* Ru substituting for Rh at the Σ5 (310)[001] symmetric tilt grain boundary in CsCl-type RhAl, substituting for Rh 1.3 Å from the boundary plane, one solute atom per 0.84 nm²: DFT (r2SCAN) (remark: not checked against measurements) segregation energy relative to a substitutional site in bulk RhAl (negative = favorable segregation) 0.65 eV